GAM predicts that Be2STe (space group I-42d) (+3.6% biaxial strain in the (001) plane, other dimensions held) has a static dielectric constant of 9.3.

r2SCAN meta-GGA gives K₂CaIBr₃ (space group Cm, monoclinic) (+1% uniaxial strain along [010]) a static dielectric constant of 7.1.